crystal, symmetry, method, density ρ [g/cc], mean nearest-neighbour (NN) spacing [Å], unit cell dimension a [Å], c [Å], mean distance between the germanium site and the 12 closest atoms [Å]
tetragonal SrTi2GeO6, P4/mmm, PBEsol, 5.061, 2.086, 3.867, 7.723, 2.723